Within HISS, self-trapped holes (a peroxide at charge +2) in amorphous InGaZnO4 (cooled at 3 K/ps) (on atoms within a few Å of an O site at the top of the valence band, originally bonded to Zn at 1.86 Å, In at 2.03 Å, In at 2.10 Å) (remark: a learned potential made the glass; not checked against measurements, and a related check on crystals missed; a single hole may be bound too weakly; one site in one model) is found to have an effective correlation energy U of -1.51 eV.